RPBE//rev-vdW-DF2 predicts that CH3OH* dissociation into CH3* and OH* on Rh(211) with 9.4 preadsorbed CO per nm² (cell cross-section 1.07 nm^2) (remark: the reactant is unbound in this method, so this means little) has an activation barrier from the adsorbed reactant of 2.30 eV.
HSE06 on r2SCAN geometries gives an O atom (bonded to 4 Zn at 1.90 to 1.99 Å) in amorphous gallium-zinc oxide (1:5 Ga:Zn) (melt-quench model no. 7, without defects) (remark: such values missed their lab check; a learned potential made the glass) a quadrupole coupling C_Q of ¹⁷O of 2.44 MHz.